Calculations on MnSb$_2$S$_4$ (space group No. 2) with B1WC (remark: not the ground state) yield a computed largest gap near E$_F$ of 1.735 eV, a computed gap between the highest occupied and lowest unoccupied levels of 1.735 eV and a maximum spin magnetic moment on a single atom of 4.420 μB. In the lab, MnSb2S4 (phase not stated) shows a band gap of 1.0 eV (600 to 750 K, thermal gap, electrical conductivity).
Calculations on silver-site mercury (3-fold site) in Ca$_2$RuAg$_3$O$_6$ (calcium ruthenium silver oxide) (space group No. 12) (1 out of 9) with HSE06 (remark: not the ground state; doubtful: the k-mesh, or the interpolation on it, may be too coarse) yield a computed largest gap near E$_F$ of 0.808 eV and a computed gap between the highest occupied and lowest unoccupied levels of 0.164 eV.
Calculations on cadmium-site tungsten in chalcopyrite cadmium silicon arsenide (1 out of 8) with HSE06 (remark: doubtful) yield a computed largest gap near E$_F$ of 0.850 eV. Experimentally, undoped CdSiAs2 (chalcopyrite, I-42d) has a band gap of 1.55 eV.
Calculations on sulfur-site arsenic in Tl$_2$HSI (space group No. 99) (1 out of 6) with HSE06 yield a computed largest gap near E$_F$ of 1.030 eV, a computed gap between the highest occupied and lowest unoccupied levels of 0.000 eV, a net spin magnetic moment per cell of 1 μB and a maximum spin magnetic moment on a single atom of 0.286 μB.
With r2SCAN, we obtain for silicon-site iridium in Si$_2$CN$_4$ (space group No. 41) (doped with 12.5% iridium) (remark: doubtful) a computed largest gap near E$_F$ of 0.994 eV.
Calculations on indium-site lead (4-fold site) in a sheet of zinc indium sulfide (1 out of 8) with HSE06 yield a computed largest gap near E$_F$ of 1.367 eV and a computed gap between the highest occupied and lowest unoccupied levels of 0.000 eV.
Calculations on alpha-PbO2-type germanium dioxide (space group No. 60) with evGW0@PBEsol yield a computed largest gap near E$_F$ of 4.369 eV and a computed gap between the highest occupied and lowest unoccupied levels of 4.369 eV. As measured, GeO2 (rutile, P42/mnm) has a band gap of 4.68 eV.
Calculations on aluminum-site mercury in K$_2$H$_2$AlOF$_5$ (space group No. 63) (1 out of 4) with PBEsol yield a computed largest gap near E$_F$ of 3.903 eV and a computed gap between the highest occupied and lowest unoccupied levels of 0.373 eV.
With PBEsol+U, we obtain for HgZn5Te6 (space group R3) a computed largest gap near E$_F$ of 0.897 eV and a computed gap between the highest occupied and lowest unoccupied levels of 0.897 eV.
Calculations on Si substituting for In (site 1 of 2) in In2GaAl3P6 (space group C2) (1 in 6) with HSE06 yield a computed largest gap near E$_F$ of 1.998 eV and a computed gap between the highest occupied and lowest unoccupied levels of 0.000 eV.
Calculations on MgV$_2$P$_2$O$_{10}$ (space group No. 12) with HSE06 (remark: doubtful) yield a computed largest gap near E$_F$ of 3.598 eV.
Calculations on a neutral P-on-In antisite in RaIn2P2 (space group P63/mmc) (30-atom cell) with HSE06 yield a computed largest gap near E$_F$ of 0.580 eV and a computed gap between the highest occupied and lowest unoccupied levels of 0.580 eV.
Calculations on selenium-site chlorine (site 7 of 7) in a sheet of Sn$_4$SSe$_7$ (1 out of 21) with HSE06 yield a computed largest gap near E$_F$ of 1.496 eV and a computed gap between the highest occupied and lowest unoccupied levels of 0.000 eV.
With TASK, we obtain for yttrium-site barium in KYSiS$_4$ (space group No. 4) (1 out of 4) a computed largest gap near E$_F$ of 4.002 eV and a computed gap between the highest occupied and lowest unoccupied levels of 0.000 eV.
With sX-LDA, we obtain for Sr$_3$BSbO$_3$ (space group No. 194) a computed largest gap near E$_F$ of 2.504 eV and a computed gap between the highest occupied and lowest unoccupied levels of 2.504 eV.
With HISS, we obtain for copper-site niobium in stannite Cu$_2$ZnGeTe$_4$ (1 out of 8) (remark: doubtful: the moment doesn't fit the electron count, so bands are partly filled on this k-mesh) a computed largest gap near E$_F$ of 0.461 eV, a computed gap between the highest occupied and lowest unoccupied levels of 0.000 eV, a net spin magnetic moment per cell of 0.750 μB and a maximum spin magnetic moment on a single atom of 1.015 μB.